Computed values

Q: What does PET-MAD-S 1.6 (machine-learned potential) give for BaSrTi₂O₆ in Fm3̄m (remark: doubtful: the cell and its end members may not have kept one structure)?
A: The excess enthalpy over a mechanical mixture of I4/mcm SrTiO₃ and I4/mcm BaTiO₃ is 7.996 meV per atom.